First-principles data

C6 Nb1 Ta2 V3 in P-6, #174 was studied in DFT-PBE (remark: doubtful: it includes the strain energy of another functional's geometry), where its energy relative to the composition-weighted average of VTaC<sub>2</sub> and VNbC<sub>2</sub> in their P-6 forms equals 5.201 meV/atom.